With r2SCAN+rVV10, we obtain for polar orthorhombic (Pca21) HfO2 with Sn on 6.25% of the cation sites and uncompensated vacancies on 3.12% of the O sites (stress-free, one quasi-random Hf30Sn2O62 cell) an effective CN of Sn of 4.8, a mean bond length of tin atoms of 2.264 Å, an effective CN of Hf of 6.6, a mean bond length of hafnium atoms of 2.125 Å, an effective CN of O of 3.4 and a mean bond length of oxygen atoms of 2.128 Å. With r2SCAN-D4/SMD//B3LYP-D4, we obtain for the aqueous reaction of water with the InP model cluster In(OH)₂(H₂O)-PH₂ that breaks the In–P bond (hydrolysis in pure water, 2 additional explicit water molecules) (remark: this method missed its lab check; the change with temperature is unreliable; the metal has fewer neighbors than in many solids, so may react far more easily than its film; the metal may hold too few waters; ωB97M-V's barriers on metals are below measured ones) a log10 of the per-bond transition state theory rate in s⁻¹ at 80 °C in pure H2O of 1.1 and a log10 of the per-bond transition state theory rate in s⁻¹ at 160 °C in pure H2O of 1.7. With B2GP-PLYP-D3(BJ)//ωB97X-D3(BJ), we obtain for the splitting of a free IrO₂Cl₂ molecule into neutral IrO₂Cl and Cl fragments (remark: not checked against measurements; spin-contaminated) a 0 K bond dissociation energy of 0.91 eV. Calculations on gaseous SeI2 (name: selenium diiodide) with ωB97M-V//ωB97X-D3(BJ) (remark: not checked against measurements) yield a VIE of 8.57 eV, an ionization energy (adiabatic) of 8.57 eV and an EA_adiab of 2.44 eV. Calculations on the reaction MoCl5 → MoCl4* + Cl* at a full inhibitor layer of 3-hexyne (bound by hexyne → C6H9* + ½ H2; 3.2 per nm²), less one molecule per cell, on bare (0001) face of ruthenium (in-plane cell area 1.57 nm²) with optB88-vdW//r2SCAN+rVV10 (remark: not checked against measurements; its electronic state is in doubt) yield a reaction energy from the separated reactants to the adsorbed products of -3.32 eV. With r2SCAN+rVV10, we obtain for the reaction WF6 → WF6* (between the inhibitors) at a full inhibitor layer of acetylacetone (enol) (bound by Hacac → C5H7O2* + ½ H2; 3.4 per nm²), less one molecule per cell, on bare TiN(100) (1.78 nm² cell) (remark: not checked against measurements; the top may be a constrained point on the way into the layer) a saddle-point energy relative to the isolated reactants of -1.02 eV. With rev-vdW-DF2, we obtain for Mo(110) with adsorbed CH₃Br an adsorption-induced change in zero-point energy of -0.01 eV, a total net Bader charge summed over the adsorbate atoms of -0.13 e, a work function change upon adsorption at one adsorbate per 1.12 nm² of -0.70 eV and a highest unscaled harmonic adsorbate frequency ω_max of 3118 cm-1. Calculations on Mo on Zr's site in monoclinic ZrO2 in P21/c (net spin 1 μB at charge +1 and 2 μB at charge 0) with HSE06 (remark: such barriers missed their lab check, and real ones can be far lower) yield a classical e⁻ capture barrier (CCD curve crossing, q_initial = +1) of 0.57 eV and a Marcus barrier for conduction-band electron capture by the +1 charge state of 0.61 eV. Calculations on cation-deficient wurtzite Al₀.₆₇Sc₀.₃₃N with 2.08% of cation sites vacant to compensate Hf on 6.25% of cation sites (zero external stress, single Al₂₈Sc₁₆Hf₃N₄₈ SQS cell, concerted ferroelectric switching via layered hexagonal geometry) with PBEsol (remark: not checked against measurements) yield a barrier height for polarization switching of 31.0 meV per formula unit, an end-point energy difference of the switching path (final minus initial) at fixed dopant arrangement of 4.3 meV per formula unit and a P_s = ΔP/2 along the c axis of 88.5 μC/cm². Calculations on a free-standing (101) slab of polar orthorhombic (Pca21) HfO₂ with 6 cation layers (polar axis [001], positive face: F⁻ added, negative face: O → F, 1 each per 36 Å²) with r2SCAN+rVV10 (remark: not checked against measurements; the k-mesh can miss a band edge) yield an electron affinity from the bulk CBM at the positive polar surface of 2.42 eV and an electron affinity from the bulk CBM at the negative polar surface of 2.83 eV. With harmonic transition-state theory on RPBE//rev-vdW-DF2, we obtain for the dissociation of adsorbed CHNH into adsorbed CH and NH on the Si-terminated C54 TiSi₂(111) surface (remark: the surface itself rearranges) a log10(k_f/s⁻¹) at 200 °C of 1.9, a log10(k_f/s⁻¹) at 300 °C of 3.9, a log10(k_f/s⁻¹) at 400 °C of 5.3 and a log10 of the reverse rate constant in s⁻¹ at 300 °C, per site at unit coverages of 1.1. With RPBE at r2SCAN's lattice, we obtain for B on Si's site next to interstitial Na in alpha-quartz SiO2 in P3221 (charge +1, C1 symmetry) a mean separation of the defect's boron atom from 3 neighbouring oxygen atoms of 1.380 Å. Calculations on an O vacancy near an interface of the HfO₂/SiO₂/Si(001) stack (1.6 Å into the amorphous HfO2 from interface 2, the first interface of SiO2 with HfO2, at a site bonded to 3 Hf, Fermi level at the VBM of Si, against O2 molecules) with HISS (remark: one site in one model; the defect moves or rebonds away from this site; not checked against measurements) yield a ΔE_f, charge state 0 of 5.80 eV. With LAK on r2SCAN geometries, we obtain for an O atom (bonded to 2 In and 2 Zn at 1.98 to 2.19 Å) in amorphous ternary oxide containing indium and zinc in a mole ratio of 1 to 5 (pristine, quenched model 2) (remark: such values missed their lab check; a learned potential made the glass) a ¹⁷O quadrupole coupling constant (C_Q) of -2.20 MHz. Calculations on the gas-phase dissociative electron attachment e⁻ + MoH2Cl → MoH2 + Cl⁻ with PBE0-D3(BJ)//ωB97X-D3(BJ) (remark: not checked against measurements) yield an E_th (thermochemical, 0 K) of 0.39 eV. Calculations on the gas-phase electron-impact dissociative ionization e + CBr₂ → CBr⁺ + Br + 2e with ωB97M-V//ωB97X-D3(BJ) yield an E_th (thermochemical, 0 K) of 11.32 eV.